{"compound": "BaNp6F25", "space_group": "R-3m, no. 166", "method": "r2SCAN+U", "nearest neighbours (Np–F) [Å]": 2.26, "nearest neighbours (Ba–F) [Å]": 3.00}
{"compound": "Sr3Ca2Pt2", "space_group": "C2/m, no. 12", "method": "DFT (r2SCAN)", "nearest neighbours (Ca–Pt) [Å]": 2.88, "nearest neighbours (Sr–Pt) [Å]": 3.16}
{"compound": "Ba2Sr6PdPt", "space_group": "Fm-3m, no. 225", "method": "DFT (r2SCAN)", "nearest neighbours (Sr–Pt) [Å]": 3.04, "nearest neighbours (Sr–Pd) [Å]": 3.09, "nearest neighbours (Ba–Sr) [Å]": 4.33}
{"compound": "Rb3La2NpSe6", "space_group": "C2/m, no. 12", "method": "r2SCAN+rVV10", "nearest neighbours (Np–Se) [Å]": 2.97, "nearest neighbours (La–Se) [Å]": 3.02, "nearest neighbours (Rb–Se) [Å]": 3.44}
{"compound": "Fe6NiGaN2", "space_group": "Fm-3m, no. 225", "method": "DFT (r2SCAN)", "nearest neighbours (Fe–N) [Å]": 1.89, "nearest neighbours (Fe–Ga) [Å]": 2.67, "nearest neighbours (Fe–Ni) [Å]": 2.67}
{"compound": "CoPdPt2", "space_group": "P4/mmm, no. 123", "method": "DFT (r2SCAN)", "nearest neighbours (Co–Pt) [Å]": 2.62, "nearest neighbours (Pd–Pd) [Å]": 2.72}
{"compound": "Ti2Nb5", "space_group": "I4/mmm, no. 139", "method": "DFT (r2SCAN)", "nearest neighbours (Nb–Nb) [Å]": 2.83, "nearest neighbours (Ti–Nb) [Å]": 2.84}
{"compound": "ZnMn2O6", "space_group": "P-31m, no. 162", "method": "r2SCAN+U", "nearest neighbours (Mn–O) [Å]": 1.88, "nearest neighbours (Zn–O) [Å]": 2.07}
{"compound": "Ca2Rh3O8", "space_group": "C2/m, no. 12", "method": "DFT (r2SCAN)", "nearest neighbours (Rh–O) [Å]": 1.94, "nearest neighbours (Ca–O) [Å]": 2.30}
{"compound": "Ba8As5I", "space_group": "I-4", "method": "r2SCAN+rVV10", "nearest neighbours (Ba–As) [Å]": 3.23, "nearest neighbours (Ba–I) [Å]": 3.53}
{"compound": "C13H13N3O2", "space_group": "P2_1, no. 4", "method": "r2SCAN+rVV10", "nearest neighbours (H–N) [Å]": 1.01, "nearest neighbours (C–H) [Å]": 1.08, "nearest neighbours (O–N) [Å]": 1.23, "nearest neighbours (C–N) [Å]": 1.32, "nearest neighbours (C–C) [Å]": 1.37}
{"compound": "Cu11Mg4O15", "space_group": "Pmm2", "method": "r2SCAN+U", "nearest neighbours (Cu–O) [Å]": 1.92, "nearest neighbours (Mg–O) [Å]": 2.01}
{"compound": "W7Mn", "space_group": "R-3m, no. 166", "method": "DFT (r2SCAN)", "nearest neighbours (W–Mn) [Å]": 2.70, "nearest neighbours (W–W) [Å]": 2.72}
{"compound": "Y2Ir5Zn5", "space_group": "Pmmm, no. 47", "method": "DFT (r2SCAN)", "nearest neighbours (Ir–Zn) [Å]": 2.52, "nearest neighbours (Zn–Zn) [Å]": 2.52, "nearest neighbours (Y–Zn) [Å]": 2.96}
{"compound": "ScMg6Zr", "space_group": "P4/mmm, no. 123", "method": "DFT (r2SCAN)", "nearest neighbours (Mg–Mg) [Å]": 3.15, "nearest neighbours (Mg–Zr) [Å]": 3.15, "nearest neighbours (Sc–Mg) [Å]": 3.17}
{"compound": "Sc4CAs", "space_group": "C2/c, no. 15", "method": "DFT (r2SCAN)", "nearest neighbours (Sc–C) [Å]": 2.23, "nearest neighbours (Sc–As) [Å]": 2.69}
{"compound": "C13H14F2N6O2", "space_group": "P-1", "method": "r2SCAN+rVV10", "nearest neighbours (H–O) [Å]": 0.99, "nearest neighbours (C–H) [Å]": 1.08, "nearest neighbours (C–N) [Å]": 1.32, "nearest neighbours (C–F) [Å]": 1.34, "nearest neighbours (C–C) [Å]": 1.38, "nearest neighbours (C–O) [Å]": 1.40}
{"compound": "Y2Se2S", "space_group": "Immm, no. 71", "method": "r2SCAN+rVV10", "nearest neighbours (Y–S) [Å]": 2.76, "nearest neighbours (Y–Se) [Å]": 2.84}
{"compound": "YbGaAl", "space_group": "P6_3/mmc, no. 194", "method": "DFT (r2SCAN)", "nearest neighbours (Ga–Al) [Å]": 2.56, "nearest neighbours (Yb–Al) [Å]": 3.13}
{"compound": "Ta2NbSb", "space_group": "Ama2", "method": "DFT (r2SCAN)", "nearest neighbours (Ta–Nb) [Å]": 2.63, "nearest neighbours (Ta–Ta) [Å]": 2.64, "nearest neighbours (Nb–Sb) [Å]": 2.94}
{"compound": "Ba3Te2", "space_group": "R-3m, no. 166", "method": "r2SCAN+rVV10", "nearest neighbours (Ba–Te) [Å]": 3.48}
{"compound": "CoPa6Cl15", "space_group": "Im-3m, no. 229", "method": "r2SCAN+U+rVV10", "nearest neighbours (Co–Pa) [Å]": 2.68, "nearest neighbours (Pa–Cl) [Å]": 2.75}
{"compound": "Au8Zn", "space_group": "I4/mmm, no. 139", "method": "DFT (r2SCAN)", "nearest neighbours (Au–Zn) [Å]": 2.83, "nearest neighbours (Au–Au) [Å]": 2.84}
{"compound": "RhPd3Sn2", "space_group": "Pmc2_1, no. 26", "method": "DFT (r2SCAN)", "nearest neighbours (Pd–Sn) [Å]": 2.64, "nearest neighbours (Rh–Sn) [Å]": 2.67}